Relaxed structures from a DFT study of Tl on Si's site at the 30° Shockley partial in Si (Fd-3m)

They can include metastable forms and reference structures, such as a clean host or a free molecule. Learned potentials proposed many of the starting structures, and made any amorphous part.

The defect in the perfect supercell (Si575Tl, net moment 1 μB), relaxed in r2SCAN:
576
Lattice="20.0042 -18.8602 0 20.0042 18.8602 0 0 0 15.3993" pbc="T T T"
Si 20.004 -16.501 0.001
Si 22.226 -15.719 0.001
Si 15.559 -13.354 0.001
Si 22.224 -13.361 0.002
Si 17.783 -12.57 0.001
Si 24.445 -12.578 0.002
Si 11.114 -10.214 -0.001
Si 17.781 -10.214 0.001
Si 24.444 -10.22 0.004
Si 13.336 -9.428 0
Si 20.004 -9.43 0.001
Si 26.665 -9.435 0.003
Si 13.336 -7.072 0
Si 20.002 -7.073 0.001
Si 26.631 -7.075 0.029
Si 8.892 -6.286 -0.001
Si 15.559 -6.287 0.001
Si 22.223 -6.287 0.003
Si 28.841 -6.294 0.024
Si 8.891 -3.929 -0.001
Si 15.56 -3.93 0
Si 22.227 -3.93 0.003
Si 28.9 -3.931 0.001
Si 4.445 -3.144 -0.001
Si 11.114 -3.144 0
Si 17.783 -3.146 0.001
Si 24.45 -3.144 0.003
Si 31.107 -3.087 0.02
Si 4.445 -0.787 -0.001
Si 11.114 -0.787 -0.001
Si 17.784 -0.789 0
Si 24.451 -0.786 0.002
Si 37.788 -0.781 -0.001
Si 31.105 -0.745 0.028
Si 0.002 0.001 0.001
Si 6.668 -0.003 0
Si 13.337 -0.002 -0.001
Si 20.006 -0.002 0
Si 26.674 0.001 0.003
Si 33.342 0.011 0.001
Si 6.666 2.354 0
Si 13.336 2.356 -0.001
Si 20.006 2.356 -0.001
Si 26.673 2.359 0.002
Si 33.342 2.366 0.003
Si 8.89 3.138 0.001
Si 22.228 3.143 -0.001
Si 28.894 3.15 0.002
Si 35.565 3.151 0.001
Si 8.887 5.494 0.001
Si 28.894 5.506 0
Si 11.111 6.283 0
Si 24.45 6.287 -0.001
Si 31.118 6.29 0
Si 11.105 8.64 0.001
Si 13.342 9.398 0.01
Si 26.673 9.432 -0.001
Si 15.581 12.577 0.005
Si 13.416 11.721 0.157
Si 18.892 -15.716 1.926
Si 18.891 -13.359 1.926
Si 25.559 -13.362 1.926
Si 14.448 -12.569 1.926
Si 21.113 -12.575 1.927
Si 14.447 -10.213 1.926
Si 21.112 -10.218 1.928
Si 27.779 -10.219 1.927
Si 10.003 -9.428 1.924
Si 16.67 -9.429 1.926
Si 23.333 -9.433 1.929
Si 10.004 -7.071 1.923
Si 16.669 -7.072 1.926
Si 23.316 -7.075 1.938
Si 29.999 -7.077 1.928
Si 12.226 -6.286 1.924
Si 18.892 -6.288 1.927
Si 25.53 -6.288 1.945
Si 5.557 -3.929 1.923
Si 12.225 -3.929 1.924
Si 18.894 -3.932 1.926
Si 25.56 -3.929 1.931
Si 32.229 -3.922 1.925
Si 7.78 -3.144 1.924
Si 14.448 -3.144 1.925
Si 21.116 -3.145 1.927
Si 27.786 -3.144 1.925
Si 34.452 -3.138 1.925
Si 1.113 -0.784 1.925
Si 7.779 -0.788 1.925
Si 14.448 -0.787 1.924
Si 21.117 -0.787 1.925
Si 27.784 -0.784 1.93
Si 34.451 -0.78 1.925
Si 3.336 0 1.925
Si 10.002 -0.003 1.925
Si 16.672 -0.004 1.924
Si 23.34 -0.001 1.926
Si 29.997 0.032 1.943
Si 36.675 0.003 1.924
Si 3.334 2.357 1.926
Si 10.002 2.353 1.926
Si 16.672 2.353 1.922
Si 23.34 2.357 1.925
Si 30 2.381 1.937
Si 36.674 2.36 1.925
Si 5.557 3.141 1.926
Si 12.224 3.138 1.925
Si 18.894 3.141 1.923
Si 25.562 3.144 1.926
Si 32.229 3.151 1.927
Si 12.224 5.494 1.925
Si 18.895 5.498 1.921
Si 25.562 5.501 1.924
Si 32.229 5.507 1.926
Si 7.778 6.283 1.926
Si 14.453 6.262 1.93
Si 21.117 6.286 1.922
Si 27.784 6.29 1.925
Si 14.455 8.614 1.936
Si 21.117 8.643 1.921
Si 27.784 8.647 1.923
Si 9.998 9.427 1.927
Si 16.67 9.429 1.917
Si 23.34 9.43 1.922
Si 16.695 11.789 1.932
Si 23.341 11.788 1.921
Si 18.912 12.576 1.927
Si 25.563 12.575 1.922
Si 18.895 14.934 1.923
Si 21.118 15.719 1.923
Si 32.224 -6.284 1.954
Si 11.113 -10.213 3.85
Si 13.335 -7.071 3.85
Si 8.894 -6.286 3.848
Si 8.892 -3.929 3.849
Si 15.559 -3.93 3.85
Si 35.564 -3.926 3.849
Si 4.447 -3.142 3.849
Si 11.114 -3.144 3.85
Si 17.783 -3.147 3.85
Si 4.447 -0.785 3.85
Si 11.114 -0.788 3.85
Si 17.784 -0.791 3.847
Si 37.786 -0.784 3.849
Si 0.001 0.001 3.849
Si 6.669 -0.001 3.85
Si 13.337 -0.003 3.849
Si 20.006 -0.002 3.849
Si 13.337 2.353 3.85
Si 20.006 2.355 3.848
Si 22.228 3.142 3.849
Si 22.229 5.499 3.847
Si 11.113 6.283 3.85
Si 17.784 6.284 3.846
Si 24.451 6.287 3.848
Si 17.784 8.642 3.845
Si 24.452 8.644 3.847
Si 13.334 9.427 3.844
Si 20.007 9.429 3.845
Si 26.673 9.433 3.847
Si 26.677 11.79 3.846
Si 15.559 12.576 3.842
Si 22.237 12.575 3.849
Si 22.229 14.932 3.848
Si 17.783 15.718 3.848
Si 20.004 -16.502 3.85
Si 22.227 -15.717 3.85
Si 15.558 -13.358 3.851
Si 22.226 -13.36 3.851
Si 17.78 -12.573 3.851
Si 24.449 -12.575 3.851
Si 17.779 -10.216 3.851
Si 24.447 -10.218 3.852
Si 13.336 -9.428 3.85
Si 20.001 -9.431 3.852
Si 26.67 -9.432 3.852
Si 19.995 -7.074 3.856
Si 26.667 -7.074 3.856
Si 15.557 -6.287 3.85
Si 22.214 -6.287 3.86
Si 28.892 -6.289 3.854
Si 22.227 -3.93 3.854
Si 28.896 -3.93 3.853
Si 24.45 -3.143 3.854
Si 31.118 -3.14 3.852
Si 24.449 -0.785 3.854
Si 31.116 -0.78 3.853
Si 26.672 0 3.854
Si 33.34 0.003 3.851
Si 6.668 2.356 3.85
Si 26.672 2.359 3.853
Si 33.339 2.361 3.851
Si 8.891 3.141 3.85
Si 15.563 3.131 3.85
Si 35.562 3.145 3.85
Si 28.89 3.158 3.859
Si 8.89 5.499 3.85
Si 15.565 5.485 3.854
Si 28.892 5.512 3.854
Si 31.117 6.291 3.851
Si 11.111 8.641 3.851
Si 13.336 11.787 3.869
Si 20.017 11.787 3.851
Si 18.892 -15.717 5.775
Si 18.892 -13.359 5.775
Si 25.561 -13.36 5.776
Si 14.446 -12.572 5.775
Si 21.115 -12.574 5.776
Si 14.446 -10.215 5.775
Si 21.114 -10.217 5.776
Si 27.783 -10.217 5.777
Si 10.002 -9.427 5.774
Si 16.668 -9.43 5.776
Si 23.336 -9.432 5.777
Si 10.002 -7.071 5.774
Si 16.664 -7.073 5.777
Si 23.336 -7.074 5.779
Si 30.004 -7.074 5.782
Si 12.225 -6.286 5.775
Si 18.885 -6.287 5.778
Si 25.56 -6.288 5.781
Si 32.226 -6.285 5.773
Si 5.559 -3.928 5.773
Si 12.225 -3.93 5.775
Si 18.893 -3.931 5.776
Si 25.563 -3.93 5.78
Si 32.228 -3.927 5.78
Si 7.781 -3.143 5.774
Si 14.448 -3.145 5.775
Si 21.116 -3.144 5.777
Si 27.787 -3.145 5.78
Si 34.452 -3.142 5.775
Si 1.112 -0.785 5.774
Si 7.781 -0.786 5.774
Si 14.449 -0.789 5.774
Si 21.116 -0.787 5.776
Si 27.785 -0.787 5.779
Si 34.451 -0.784 5.775
Si 3.335 0 5.774
Si 10.004 -0.001 5.774
Si 16.674 -0.011 5.773
Si 23.338 0 5.777
Si 30.007 0.002 5.779
Si 36.674 0.001 5.774
Si 16.677 2.342 5.771
Si 3.334 2.357 5.775
Si 10.003 2.356 5.775
Si 23.338 2.358 5.775
Si 30.006 2.361 5.777
Si 36.674 2.359 5.775
Si 5.557 3.143 5.775
Si 12.226 3.14 5.774
Si 18.895 3.139 5.772
Si 25.56 3.144 5.776
Si 32.228 3.147 5.776
Si 12.225 5.497 5.774
Si 18.897 5.497 5.77
Si 25.561 5.502 5.775
Si 32.228 5.504 5.775
Si 7.779 6.285 5.776
Si 14.449 6.28 5.77
Si 21.119 6.284 5.771
Si 27.78 6.297 5.776
Si 14.448 8.638 5.77
Si 21.12 8.641 5.77
Si 27.782 8.652 5.774
Si 10.002 9.428 5.776
Si 16.67 9.43 5.767
Si 23.342 9.43 5.771
Si 16.675 11.789 5.768
Si 23.352 11.787 5.769
Si 18.899 12.575 5.768
Si 25.571 12.575 5.771
Si 18.895 14.932 5.773
Si 21.118 15.718 5.773
Si 20.004 -16.502 7.699
Si 22.227 -15.717 7.7
Si 15.558 -13.358 7.7
Si 22.226 -13.36 7.7
Si 17.78 -12.573 7.7
Si 24.449 -12.575 7.7
Si 11.113 -10.213 7.699
Si 17.78 -10.216 7.7
Si 24.448 -10.217 7.701
Si 13.336 -9.428 7.7
Si 20.002 -9.431 7.7
Si 26.671 -9.432 7.702
Si 13.334 -7.071 7.7
Si 19.998 -7.074 7.7
Si 26.671 -7.074 7.706
Si 8.893 -6.286 7.7
Si 15.556 -6.286 7.702
Si 22.218 -6.287 7.699
Si 28.897 -6.29 7.712
Si 8.891 -3.929 7.699
Si 15.559 -3.93 7.7
Si 22.228 -3.93 7.702
Si 28.899 -3.932 7.709
Si 35.565 -3.929 7.699
Si 4.447 -3.142 7.698
Si 11.114 -3.145 7.699
Si 17.782 -3.146 7.701
Si 24.451 -3.144 7.704
Si 31.121 -3.143 7.71
Si 4.447 -0.785 7.699
Si 11.114 -0.788 7.699
Si 17.783 -0.79 7.701
Si 24.45 -0.786 7.702
Si 31.118 -0.783 7.705
Si 37.786 -0.785 7.699
Si 0.001 0.001 7.699
Si 6.67 0 7.699
Si 13.337 -0.003 7.699
Si 20.005 -0.002 7.7
Si 26.673 -0.001 7.703
Si 33.341 0.003 7.701
Si 6.669 2.357 7.699
Si 13.337 2.353 7.699
Si 20.006 2.356 7.699
Si 26.672 2.358 7.701
Si 33.34 2.36 7.7
Si 8.892 3.142 7.699
Si 15.564 3.127 7.691
Si 22.227 3.143 7.7
Si 35.563 3.145 7.7
Si 28.891 3.155 7.696
Si 8.891 5.499 7.7
Si 15.568 5.479 7.685
Si 22.228 5.5 7.699
Si 28.893 5.51 7.697
Si 11.114 6.284 7.699
Si 17.785 6.282 7.692
Si 24.45 6.287 7.699
Si 31.117 6.291 7.699
Si 11.115 8.642 7.7
Si 17.786 8.641 7.692
Si 24.451 8.645 7.698
Si 13.338 9.425 7.694
Si 20.009 9.429 7.692
Si 26.672 9.434 7.7
Si 13.339 11.786 7.678
Si 20.027 11.786 7.684
Si 26.675 11.79 7.7
Si 15.564 12.573 7.692
Si 22.243 12.575 7.689
Si 22.23 14.932 7.697
Si 17.783 15.718 7.698
Si 18.893 -15.716 9.624
Si 18.892 -13.359 9.624
Si 25.561 -13.361 9.625
Si 14.448 -12.569 9.624
Si 21.114 -12.575 9.624
Si 14.447 -10.213 9.624
Si 21.113 -10.218 9.625
Si 27.782 -10.219 9.627
Si 10.002 -9.428 9.624
Si 16.67 -9.429 9.625
Si 23.334 -9.433 9.625
Si 10.003 -7.071 9.625
Si 16.669 -7.072 9.625
Si 23.324 -7.075 9.623
Si 30.014 -7.078 9.639
Si 12.224 -6.286 9.625
Si 18.891 -6.288 9.626
Si 25.542 -6.288 9.62
Si 32.242 -6.295 9.592
Si 5.557 -3.928 9.624
Si 12.225 -3.929 9.625
Si 18.894 -3.931 9.626
Si 25.563 -3.93 9.63
Si 32.235 -3.933 9.638
Si 7.78 -3.144 9.624
Si 14.448 -3.144 9.625
Si 21.116 -3.144 9.626
Si 27.79 -3.147 9.636
Si 34.455 -3.14 9.623
Si 1.114 -0.785 9.623
Si 7.78 -0.787 9.624
Si 14.448 -0.787 9.625
Si 21.117 -0.787 9.626
Si 27.786 -0.786 9.629
Si 34.452 -0.782 9.626
Si 3.336 0 9.623
Si 10.002 -0.003 9.624
Si 16.671 -0.004 9.625
Si 23.34 0 9.626
Si 30 0.024 9.616
Si 36.675 0.002 9.624
Si 3.335 2.357 9.624
Si 10.002 2.353 9.624
Si 16.672 2.353 9.623
Si 23.339 2.357 9.625
Si 30.003 2.376 9.62
Si 36.674 2.36 9.624
Si 5.557 3.142 9.624
Si 12.224 3.139 9.623
Si 18.893 3.142 9.623
Si 25.561 3.144 9.626
Si 32.229 3.151 9.624
Si 12.226 5.496 9.623
Si 18.894 5.499 9.621
Si 25.561 5.502 9.624
Si 32.229 5.507 9.624
Si 7.779 6.284 9.625
Si 14.458 6.255 9.604
Si 21.116 6.286 9.622
Si 27.783 6.29 9.624
Si 14.462 8.601 9.6
Si 21.117 8.644 9.621
Si 27.783 8.647 9.624
Si 10.002 9.426 9.625
Si 16.674 9.427 9.614
Si 23.339 9.431 9.622
Si 16.715 11.788 9.598
Si 23.341 11.788 9.622
Si 18.924 12.574 9.603
Si 25.562 12.575 9.623
Si 18.897 14.932 9.622
Si 21.118 15.719 9.622
Si 13.437 11.715 11.409
Si 20.004 -16.502 11.549
Si 22.226 -15.718 11.549
Si 15.559 -13.354 11.549
Si 22.224 -13.361 11.549
Si 17.783 -12.57 11.549
Si 24.446 -12.578 11.549
Si 11.113 -10.214 11.549
Si 17.781 -10.214 11.55
Si 24.445 -10.22 11.55
Si 13.336 -9.429 11.55
Si 13.336 -7.072 11.55
Si 26.648 -7.076 11.541
Si 8.892 -6.286 11.549
Si 28.866 -6.296 11.549
Si 8.891 -3.929 11.549
Si 15.559 -3.93 11.55
Si 35.559 -3.93 11.549
Si 4.445 -3.143 11.548
Si 11.114 -3.144 11.549
Si 31.116 -3.103 11.544
Si 4.445 -0.787 11.549
Si 11.114 -0.787 11.549
Si 17.783 -0.789 11.549
Si 31.11 -0.755 11.536
Si 37.788 -0.783 11.549
Si 0.002 0 11.547
Si 6.668 -0.002 11.549
Si 13.337 -0.001 11.549
Si 20.005 -0.001 11.55
Si 33.343 0.01 11.549
Si 6.667 2.354 11.549
Si 13.336 2.356 11.549
Si 20.005 2.356 11.549
Si 33.342 2.366 11.548
Si 8.891 3.139 11.548
Si 15.56 3.139 11.548
Si 22.228 3.143 11.549
Si 35.565 3.15 11.549
Si 8.889 5.495 11.55
Si 15.56 5.495 11.546
Si 22.227 5.5 11.548
Si 28.894 5.506 11.55
Si 11.113 6.287 11.548
Si 17.782 6.285 11.545
Si 24.45 6.287 11.548
Si 31.118 6.29 11.55
Si 17.783 8.642 11.543
Si 24.45 8.645 11.547
Si 13.356 9.391 11.507
Si 20.005 9.43 11.544
Si 26.672 9.433 11.548
Si 20.008 11.788 11.545
Si 26.674 11.789 11.548
Si 15.601 12.568 11.505
Si 22.23 12.573 11.547
Si 22.227 14.931 11.548
Si 17.778 15.717 11.546
Si 20.005 -9.43 11.551
Si 26.667 -9.436 11.551
Si 20.002 -7.073 11.551
Si 15.558 -6.287 11.55
Si 22.224 -6.287 11.552
Si 22.228 -3.93 11.551
Si 28.905 -3.934 11.565
Si 17.782 -3.145 11.55
Si 24.451 -3.144 11.553
Si 24.451 -0.786 11.552
Si 26.674 0.001 11.552
Si 26.673 2.359 11.55
Si 28.894 3.15 11.551
Si 11.114 8.646 11.55
Tl 32.211 -6.267 13.435
Si 18.903 -15.703 13.474
Si 25.544 -13.381 13.475
Si 18.898 -13.349 13.475
Si 14.448 -12.571 13.475
Si 21.119 -12.569 13.475
Si 27.754 -10.262 13.477
Si 14.447 -10.214 13.475
Si 21.117 -10.213 13.476
Si 10.002 -9.428 13.474
Si 16.67 -9.429 13.475
Si 23.339 -9.429 13.476
Si 29.834 -7.155 13.504
Si 10.003 -7.071 13.474
Si 16.669 -7.072 13.475
Si 23.335 -7.072 13.477
Si 12.225 -6.286 13.474
Si 18.891 -6.288 13.476
Si 25.557 -6.288 13.479
Si 5.557 -3.929 13.473
Si 12.225 -3.929 13.474
Si 18.894 -3.931 13.475
Si 25.562 -3.93 13.478
Si 32.244 -3.737 13.497
Si 7.78 -3.143 13.474
Si 14.448 -3.144 13.475
Si 21.116 -3.144 13.476
Si 27.784 -3.142 13.48
Si 34.476 -3.082 13.471
Si 1.108 -0.789 13.473
Si 7.78 -0.786 13.474
Si 14.448 -0.787 13.474
Si 21.117 -0.787 13.475
Si 27.786 -0.784 13.478
Si 34.483 -0.742 13.475
Si 3.33 -0.006 13.474
Si 10.003 -0.001 13.474
Si 16.672 -0.004 13.474
Si 23.34 0 13.476
Si 30.007 0.008 13.478
Si 36.696 0.033 13.473
Si 3.327 2.348 13.474
Si 10.002 2.356 13.474
Si 16.672 2.352 13.473
Si 23.339 2.357 13.474
Si 30.005 2.364 13.476
Si 36.688 2.382 13.474
Si 5.547 3.128 13.475
Si 12.225 3.143 13.473
Si 18.894 3.142 13.473
Si 25.562 3.144 13.475
Si 32.23 3.147 13.475
Si 12.224 5.5 13.473
Si 18.893 5.499 13.471
Si 25.561 5.502 13.474
Si 32.229 5.504 13.475
Si 7.757 6.254 13.475
Si 14.448 6.286 13.47
Si 21.116 6.286 13.472
Si 27.783 6.291 13.474
Si 14.449 8.644 13.465
Si 21.116 8.644 13.471
Si 27.783 8.647 13.473
Si 9.956 9.384 13.474
Si 16.671 9.428 13.468
Si 23.339 9.431 13.472
Si 16.667 11.784 13.463
Si 23.342 11.788 13.472
Si 18.89 12.572 13.469
Si 25.563 12.575 13.473
Si 18.889 14.93 13.472
Si 21.112 15.714 13.472
Si 35.558 -3.921 15.397
Si 15.56 3.138 15.396
Si 15.56 5.495 15.395
Si 22.228 5.5 15.397
Si 17.782 6.285 15.396
Si 17.783 8.642 15.394
Si 24.451 8.645 15.397
Si 20.005 9.43 15.395
Si 20.008 11.788 15.394
Si 26.674 11.789 15.397
Si 22.23 12.574 15.395
Si 22.226 14.931 15.397
Si 17.78 15.719 15.397
